| Formula | Space group | Case | Functional | Remark | Result |
|---|---|---|---|---|---|
| BaCu2SnS4 | P3121, No. 152 | bromine-on-sulfur substitution (site 1 of 2), 1 in 12 | DFT-PBEsol | doubtful | net spin moment of the cell 0.000 μB; largest spin moment on one atom 0.000 μB |
| Cs2LiPO4 | Cmc21, No. 36 | magnesium-on-lithium substitution, 1 in 4 | DFT (r2SCAN) | - | net spin moment of the cell 1 μB; largest spin moment on one atom 0.050 μB |
| ordered RhZn2Ge0.5Si0.5 | P-6m2, No. 187 | gold-on-rhodium substitution (next to 3 Ge and 8 Zn), 1 in 8 | TM | - | density of states within about 0.4 eV of the Fermi level 0.187 states/eV per atom |
| Mo3VS5Se3 | P3m1, No. 156 | neutral vacant sulfur site (site 2 of 5), 36-atom cell | DFT (LDA) | - | density of states within about 0.4 eV of the Fermi level 0.253 states/eV per atom; spin polarisation near the Fermi level -6.17 %; net spin moment of the cell 1.946 μB; largest spin moment on one atom 0.733 μB |
| Ge2Te3 | R-3m | (11-20) surface, 4.1 Å film | DFT (LDA) | - | work function 5.19 eV |
| SrAs(100) surface | Immm, No. 71 | 13.7 Å film | hybrid DFT (HSE06) | - | calculated band gap 0.53 eV |
| CaMg5Se6 | C2/m, No. 12 | neutral antisite calcium on the magnesium sublattice (site 2 of 3), 36-atom cell | DFT (r2SCAN) | - | calculated widest gap near the Fermi level 2.989 eV; calculated gap between filled and empty levels 2.989 eV |
| CdNiC2O6 | R-3, No. 148 | cobalt-on-nickel substitution, 1 in 7 | DFT-PBEsol | - | net spin moment of the cell 15 μB; largest spin moment on one atom 2.562 μB |
| CrN2 | P-6m2, No. 187 | - | HSEsol | - | calculated band gap 0.58 eV |
| FeCoZn | I4mm | - | DFT-PBEsol | - | net moment 1.24 μB per atom |
| ordered MoSe0.5Te1.5 | P2/m, No. 10 | two-dimensional crystal, 1 layer | hybrid DFT (HSE06) | - | calculated band gap 1.58 eV |
| ordered HgS0.25Te0.75 | Cm, No. 8 | - | r²SCAN0 | doubtful | calculated band gap 0.59 eV |
| Ni2CuBi4 | P21/m, No. 11 | silver-on-copper substitution, 1 in 4 | WC | - | density of states within about 0.4 eV of the Fermi level 0.405 states/eV per atom |
| NbMo2ReS8 | Pmm2 | neutral Nb-on-Mo antisite (site 1 of 2), 24-atom cell | HSE06+D3(BJ) | - | density of states within about 0.4 eV of the Fermi level 0.222 states/eV per atom |
| MnPt6Zn5 | Cmmm, No. 65 | - | DFT (r2SCAN) | not the ground state | volume 14.3 Å³ per atom |
| rock-salt InAs | Fm-3m | Te substituting for As, 1 in 16 | DFT-PBEsol | doubtful | density of states within about 0.4 eV of the Fermi level 0.545 states/eV per atom |
| MoCoNi2Si5 | I-4m2 | (100) surface, 5.6 Å film | hybrid DFT (HSE06) | - | calculated band gap 0.00 eV |
| GeGaSbSe | - | sheet | HSE12s | doubtful | ionization potential 5.40 eV |
| SmRu2Si2(100) surface | I4/mmm, No. 139 | 4.2 Å film | DFT-PBEsol | - | surface energy 2.18 J/m² |
| MnCo2Sn | P4/mmm, No. 123 | germanium-on-tin substitution, 25% Ge | AM05 | - | density of states within about 0.4 eV of the Fermi level 0.585 states/eV per atom; spin polarisation near the Fermi level 26.80 %; net spin moment of the cell 20.01 μB; largest spin moment on one atom 3.098 μB |
| HfPt2Cu | I4/mmm, No. 139 | - | DFT-PBEsol | - | density of states within about 0.2 eV of the Fermi level 0.362 states/eV per atom; mean Fermi velocity 5.929 10⁵ m/s; shear modulus (Hill average) 87.26 GPa; Young's modulus (Hill average) 231.6 GPa; elastic constant C11 284.6 GPa; elastic constant C12 194.2 GPa |
| Zr3O | P6322, No. 182 | bismuth-on-zirconium substitution, 1 in 18 | AM05 | doubtful: it includes the strain energy of another functional's geometry | substitution energy 0.89 eV |
| Zn | R-3m | Cd substituting for Zn (site 1 of 2), 8.33% Cd | optB88-vdW | doubtful: the result may owe much to the strain of another method's geometry | density of states within about 0.4 eV of the Fermi level 0.200 states/eV per atom |
| BaZrPd2Sb2(11-20) surface | P-3m1, No. 164 | 9.1 Å film | DFT (r2SCAN) | - | surface energy 0.85 J/m² |
| Ti3Sn | Pm-3m, No. 221 | silicon-on-titanium substitution, 1 in 24 | r²SCAN+SOC | - | density of states within about 0.4 eV of the Fermi level 1.250 states/eV per atom |
| CaAg2Se2 | P-3m1, No. 164 | - | r²SCAN+D4 | - | hole mass (harmonic mean over directions) 0.320 m_e |
| KTeOF3 | P21, No. 4 | indium-on-tellurium substitution, 25% In | sX-LDA | - | calculated gap between filled and empty levels 4.301 eV; net spin moment of the cell 1 μB; largest spin moment on one atom 0.867 μB |
| ordered GaTe0.125Se0.625S0.25 | Pm, No. 6 | neutral vacant gallium site (site 5 of 8), 32-atom cell | rVV10 | - | calculated widest gap near the Fermi level 0.554 eV; calculated gap between filled and empty levels 0.000 eV |
| ScSbO4 | P21/c | neutral Sb vacancy, 24-atom cell | hybrid DFT (HSE06) | - | calculated widest gap near the Fermi level 2.276 eV; calculated gap between filled and empty levels 2.276 eV; net spin moment of the cell 5 μB; largest spin moment on one atom 1.101 μB |
| PtIn2 | Fm-3m | Co substituting for In, 1 in 16 | DFT (r2SCAN) | doubtful | density of states within about 0.4 eV of the Fermi level 0.395 states/eV per atom; spin polarisation near the Fermi level -3.60 %; net spin moment of the cell 2.223 μB |
| Ag8AlGa3 | Cm | - | DFT (r2SCAN) | - | volume 16.8 Å³ per atom |
| Ti4CoAg | P4/mmm | - | DFT (r2SCAN) | - | net moment 0.09 μB per atom |